Compound, Theory, Result
film of VNi3(001) [I4/mmm] on Ba4Sb2O(001) [I4/mmm], r²SCAN+rVV10, shortest interatomic distance across the interface 2.46 angstrom; dipole-induced potential shift at the interface 2.24 eV
YNiSb(100) [F-43m]/BeO(11-20) [P63mc] interface, r²SCAN+rVV10 with HSE06 band edges, valence band offset Ev(YNiSb) − Ev(BeO) 5.26 eV; conduction band offset Ec(YNiSb) − Ec(BeO) -3.94 eV